First-principles data

TaMoS4 (space group P-6m2, hexagonal) / rVV10 / density of states within about 0.2 eV of the Fermi energy: 0.427 states/eV per atom / arithmetic mean of the Voigt and Reuss shear moduli: 29.76 GPa / Young's modulus E in the Hill approximation: 75.93 GPa / single-crystal elastic constant C11: 192.8 GPa / single-crystal elastic constant C12: 60.43 GPa / single-crystal elastic constant C13: 11.30 GPa